Q: What does r²SCAN on HSE06 geometries give for the Cd_Ga-In_Ga associate in wurtzite gallium mononitride in P6_3mc, #186 (charge +1, spin 1, about C1 symmetry, nucleus: Ga with 4 N at 1.93 to 1.96 Å, 1.96 Å from the atom with the most spin)?
A: The e²qQ/h for ⁶⁹Ga is 10.6 MHz and the site spin magnetisation (Voronoi-cell integration) is -0.002 electrons.

Q: What does rev-vdW-DF2 give for Zr_Mo in MoSi2(110) (tetragonal, Mo/Si termination, site depth 4.6 Å)?
A: The h_Zr above the clean-surface top atomic plane is -4.51 Å, the off-centre displacement of the zirconium atom is 0.05 Å, the r(Zr–nearest Si) is 2.67 Å, the r(Zr–nearest Mo) is 3.22 Å, the Bader effective charge of Zr is 1.12 e and the largest host-lattice atomic displacement u_max is 0.12 Å.

Q: What does r2SCAN give for Sb at the Σ5 (310)[001] symmetric tilt grain boundary in bcc Mo (substituting on the most compressed Mo site, one solute atom per 0.78 nm²) (remark: this method missed its lab check)?
A: The impurity segregation energy with respect to the substitutional position in bulk Mo (negative = attractive) is 0.02 eV.

Task: estimate the HSE06 result for N replacing O near the interface of an amorphous Al2O3 layer on amorphous In3GaZn2O8 (0.2 Å into the amorphous Al2O3 from interface 1, at a site bonded to 3 Al) (remark: one site in one model; this method missed its lab check).
Answer: isotropic hyperfine coupling constant A_iso of the 14N nucleus with the most spin density, charge state +2 30.4 MHz

Task: estimate the RPBE//r²SCAN+rVV10 result for the reaction Pb* + F* + SiCl4(g) → PbCl* + SiFCl3(g) at a top Pb atom (originally bonded to 7 F) on PbF2 (β polymorph), (111) surface (1.35 nm² cell) (remark: not checked against measurements; may include a rearrangement of the surface).
Answer: reaction energy of the ligand uptake step 0.31 eV

Task: estimate the r2SCAN result for the (210) surface of TiC in Fm-3m (15.5 Å slab, relaxed in the 1×1 cell, cut between atomic planes 0.97 Å apart, with Ti and C outermost on both sides, for the Ti atom 1.04 Å below the outermost atom) (remark: may depend on the slab's thickness).
Answer: atomic displacement along the outward surface normal from the bulk-truncated position -0.11 Å, lateral displacement relative to the bulk-terminated position 0.07 Å, partial charge from Bader analysis 1.72 e and d_min(Ti-C) 2.013 Å

Task: estimate the HSE06 ΔSCF result for a Ga atom (bonded to 3 N at 1.93 to 1.96 Å; 1.9 Å from the defect's centre; 4.4 Å into the GaN from the interface) (the lower in binding energy of 2 such) at an N vacancy (charge +1; 3.4 Å into the GaN from the interface) in a stack of SiO2 on GaN(1-100) (remark: atoms' shifts narrowly missed their lab check; one small model of the interface).
Answer: Ga 2p chemical shift relative to the same atom in the absence of the defect 0.50 eV

Task: estimate the r2SCAN result for GaSb (F-43m) with C on 3.12% of the Sb sites (5.5×10²⁰ cm⁻³) (periodic array of neutral dopants, at the undoped r2SCAN+rVV10 lattice, no spin-orbit coupling) (remark: not checked against measurements; the conduction band edge is ill-defined).
Answer: doping-induced energy shift of the bottom level of the split CB edge manifold -0.389 eV, unfolded spectral weight of the lowest component of the split conduction band minimum 56 %, change in energy on doping of the second-lowest level arising from the conduction band edge splitting 0.177 eV and spectral weight of the second-lowest level of the split conduction band edge 36 %

Q: What does RPBE//r²SCAN+rVV10 give for the etch step (*N)2(*NH)SiF + HCl(g) → (*N)(*NH)SiClF + *NH (HCl breaking the Si-N back bond (to *N)) on amorphous Si3N4 with F and NH surface densities of 4.3 and 4.3 nm⁻², respectively (at the Si that starts bonded to F at 1.59, N at 1.69, N at 1.80 and N at 1.84 Å, whose 1.80 Å bond breaks, 1.16 nm² cell) (remark: r2SCAN+rVV10 missed its lab check on barriers; its edge-sharing tetrahedra may be unusually reactive; one patch of a glass that a learned potential made; one site of one small amorphous model; the surface is metastable, as it has a lower form)?
A: The E_act (adsorbed reactants → TS) is 1.30 eV and the transition state energy ETS referenced to the free reactants is 1.24 eV.

Q: What does HISS give for H_i defect in amorphous In-Ga-Sn oxide, cation ratio In:Ga:Sn = 4:1:1 (mean over sites, Fermi level at the conduction band minimum, against ½H2) (remark: a learned potential made the glass; not checked against measurements)?
A: The energy of formation for charge state +1 is -0.90 eV and the defect formation energy ΔEf(q = -1) with q = -1 limited to hydride geometries is 1.10 eV.

Q: What does RPBE on r²SCAN geometries give for Ag_i in Ta5N6 in P6_3/mcm, #193 (remark: not checked against measurements)?
A: The dissolution energy of Ag, referenced to bulk Ag is 4.75 eV.

Task: estimate the HSE06 result for an O atom (bonded to 1 H at 0.98 Å, 2 Zn at 2.04 to 2.06 Å and 1 In at 2.22 Å; bonded to the added H; 5.1 Å into the amorphous InGaZnO4 from the other interface) at an O vacancy with added 2 H (charge +4; 6.0 Å into the amorphous InGaZnO4 from the interface) in a stack of amorphous SiO2 on amorphous InGaZnO4 (remark: one small model of the interface; includes a wider rearrangement of the stack; an unsure alignment; the passivant doesn't stay bonded at the defect).
Answer: ground-state O partial charge from intrinsic atomic orbitals -0.98 e

Q: What does optB88-vdW//rev-vdW-DF2 give for HiPr-amd adsorbed on Al/Cu-terminated η2-CuAl(001) (axes b < c < a) (HiPr-amd: N,N'-diisopropylacetamidine) (remark: the same calculation in rev-vdW-DF2 missed its lab check)?
A: The chemisorption or physisorption energy (negative if bound) is -2.20 eV and the formation energy referenced to gas-phase CH4, NH3 and H2 is 4.43 eV.

Q: What does r2SCAN give for the 12 O atoms (those within 4 Å of the defect) at an O vacancy (charge +2; the missing O was bonded to 2 In, 1 Ga and 1 Zn; nearest metals In at 2.1 Å, Zn at 2.3 Å, Ga at 2.5 Å, In at 2.7 Å and In at 3.4 Å) in a-InGaZnO (In:Ga:Zn = 4:2:3) (remark: not checked against measurements; a learned potential made the glass; without the cell's charged background, about 0.2 eV higher per unit of positive charge)?
A: The average initial-state O 1s core-level binding energy shift relative to the same atoms in the defect-free structure is 0.21 eV.

Task: estimate the r²SCAN on HSE06 geometries result for the Hf_Al-Hf_Al associate in 2H-aluminium nitride (charge 0, spin 1, about Cs symmetry) (remark: the ground state is unsure).
Answer: total spin population on the Al atoms 0.34 electrons, total spin population on the Hf atoms 1.09 electrons and total spin population on the N atoms 0.58 electrons

Task: estimate the ωB97M-V with measured sublimation enthalpies result for the reaction Ru(hfac)2(CO)2(g) + 7/2 O2(g) → Ru(s) + 5 CF2O(g) + CO2(g) + 6 CO(g) + 2 HF(g) (hfac: hexafluoroacetylacetonate) (remark: this method missed its lab check).
Answer: ΔrH(298 K) -11.09 eV